Simulation summary

Within RPBE//rev-vdW-DF2, SiBr2_ads on molybdenum (110) (remark: the same calculation in rev-vdW-DF2 missed its lab check; some starts fell apart, so it may be short-lived) is found to have an adsorption energy (negative if bound) of -2.40 eV and a formation energy (against HBr(g), SiH4(g) and H2(g)) of -2.53 eV.
H on O's site in monoclinic HfO2 (space group P21/c) (threefold O site, charge +1, no free-carrier scattering, averaged over directions) was studied in PBEsol (partly with r2SCAN force constants) + T-matrix and Boltzmann transport (remark: the same calculation in r2SCAN missed its lab check on dopants that give free carriers; the defect's scattering is probably a little low; the host's anharmonic force constants fit less well than usual), where its lattice thermal conductivity at 300 K (1e17 defects/cm³) equals 13.1 W/(m K), its lattice thermal conductivity at 300 K (1e18 defects/cm³) equals 13.1 W/(m K), its lattice thermal conductivity at 300 K (1e19 defects/cm³) equals 13.0 W/(m K), its lattice thermal conductivity at 300 K (1e20 defects/cm³) equals 12.2 W/(m K) and its lattice thermal conductivity at 300 K (1e21 defects/cm³) equals 8.44 W/(m K).
Within r2SCAN-D4//ωB97X-D3(BJ), gaseous Hf(NMe2)(OEt) (name: (dimethylamido)(ethoxo)hafnium) (remark: not checked against measurements) is found to have a vertical ionization energy of 5.85 eV and an adiabatic ionization energy of 5.46 eV.
the vapor-phase conversion of SiH2I2 and AlH3 into SiH3I and AlH2I by exchange of ligands was studied in r2SCAN-D4//ωB97X-D3(BJ) (remark: not checked against measurements), where its reaction enthalpy at 298 K equals -76.9 kJ/mol.
Within HSE06 on r2SCAN geometries, an O atom (bonded to 1 Ga and 3 Zn at 1.83 to 2.13 Å) in amorphous Ga-Zn-O with Ga:Zn = 1:2 (defect-free, melt-quenched sample 2) (remark: such values missed their lab check; a learned potential made the glass) is found to have a quadrupole coupling C_Q of ¹⁷O of 3.85 MHz.
Within PBEsol ΔSCF on r2SCAN+rVV10 geometries, a surface Zn atom (bonded to 3 O, and to I of the adsorbate; 0.9 Å below the adsorbate-free surface's top heavy atom; one of 3 alike) beside reacted SiH2I2 (split into H2ISi (on O) and I (on Zn)) on clean amorphous InGaZnO4 (at a coverage of 0.86/nm²) (remark: its lab check passed, but had no case like this; one small patch, and a learned potential made the glass; other products may be lower) is found to have a core-level Zn 2p3/2 binding-energy shift (relative to the substrate's own line) of 0.82 eV.
Within optB88-vdW//rev-vdW-DF2, the surface reaction CH3CH(CH3)NC(CH3)NC(CH2)CH2* + O* ⟶ CH3C(CH3)NC(CH3)NC(CH2)CH2* + OH* on the Cu(111) slab (remark: the same calculation in rev-vdW-DF2 missed its lab check) is found to have an activation barrier from the separately adsorbed reactants of 0.98 eV.
Within PBEsol, the band of the O-H stretch of OH bonded to Si (2 modes per cell) at the reacting site before the step O-H* + Hf(MeCp)2Me(OMe) → O-Hf(MeCp)2(OMe)* + CH4 on α-cristobalite SiO2(101) with a single-silanol density of 4.9 nm⁻² (1.6 nm² surface cell) (remark: such values missed their lab check in r2SCAN+rVV10) is found to have a harmonic wavenumber (intensity-weighted mean) of 3588 cm-1.